compound	case	functional	remark	result
Ge(100)-(2×1):H with one H on each dimer atom	etch step Br(g) → Br (on its neighbour Ge), with none of the surface's bonds parted (the first reaction of Br• near the Ge-Ge back bond of (*Ge)GeBr3; once the site has reacted with 2 HBr), 1.28 nm² cell	rev-vdW-DF2//r2SCAN+rVV10	r2SCAN+rVV10 missed its lab check on barriers; a barrierless path may exist; a lower path may exist; another bond may react more easily; its electronic state is in doubt; semilocal DFT tends to lower or remove radicals' barriers; the etchant has already bound at the start; the saddle may be that of another motion; without the halogen atom's spin-orbit coupling	transition-state energy (relative to the separated reactants) -1.06 eV
amorphous SiO2 of low density	reaction Si-O + H2 → Si-H + H-O of one molecule with one Si-O bond, at one 1.63 Å bond picked for a low transition state, with the attacked Si bonded to 4 O, and the leaving O to 2 Si at an angle of 125° to the bond	r2SCAN+rVV10	barely checked against measurements; the glass is a bond-switching model; probably about 0.2 eV too low, to judge by coupled cluster on molecules	transition-state energy (relative to the free gas and the empty glass) 1.99 eV; activation barrier (from the molecule's lowest state beside the bond) 2.08 eV
a-Nb₂O₅	reaction Nb-O + H2 → Nb-H + H-O of one molecule with one Nb-O bond, at one 2 Å bond picked as typical, with the attacked Nb bonded to 6 O, and the leaving O to 2 Nb at an angle of 163° to the bond	PBE0-D3(BJ) on r2SCAN+rVV10 geometries	barely checked against measurements; a learned potential made the glass; probably about 0.2 eV too low, to judge by coupled cluster on molecules; the search is unsure in glasses with a metal; reducing the cations instead may be far more favourable; the attacked bond doesn't fully break; a higher saddle may lie on the way	transition-state energy (relative to the free gas and the empty glass) 1.70 eV; activation barrier (from the molecule's lowest state beside the bond) 1.29 eV